Simulation summary

Q: What does r2SCAN with HSE06 band edges give for Ba on Sr's site in cubic SrTiO3 (Pm-3m) (remark: a further charge may be stable)?
A: The sole stable charge state is 0.00 e.

Q: What does DD-RSH-CAM give for Mn on Pb's site in rock-salt PbSe (Fm-3m) (remark: this method missed its lab check)?
A: The sole stable charge state is 0.00 e.